Calculations on interstitial H at the (101)[010] symmetric tilt grain boundary in θ-CuAl2 (one solute atom per 0.92 nm²) with r2SCAN (remark: not checked against measurements; a lower structure of the clean boundary exists) yield a segregation energy from an interstitial site in bulk CuAl2 (negative if bound) (most stable site) of -0.14 eV.